r2SCAN+D3(BJ) predicts that ZrPtS4 (space group P2/m) (+1% uniaxial strain along [001], other dimensions held) has an electron effective mass of 0.45 m_e.

DFT (r2SCAN) gives BaLuAgS2Te (space group #63) an electron effective mass of 0.70 m_e.

DFT-PBEsol gives ZnBe2S3 (space group Cc) an electron effective mass of 0.39 m_e.

DFT-PBEsol gives BaSrYNbO6 (space group I-4) (remark: doubtful) an electron effective mass of 0.88 m_e.